Formula & Case & Theory & Remark & ¹³⁹La Fermi contact hyperfine coupling [MHz] & ¹³⁹La dipolar hyperfine term A$_{dip}$ (A∥ = A$_{iso}$ + 2A_dip) [MHz] \\
\hline
hexagonal La$_{2}$O$_{3}$ & complex formed by a N-on-O substitution and a Si-on-La substitution (N$_{\mathrm{O}}$–Si$_{\mathrm{La}}$), charge +3, spin 1/2, on the O site with 4 La at a mean 2.39 Å, about C1 symmetry, nucleus: La with 6 O at 2.30 to 2.71 Å and 1 N at 2.71 Å, 2.71 Å from the atom with the most spin & r2SCAN on HSE06 geometries & the isotropic part lacks core polarization & -8.72 & 2.90 \\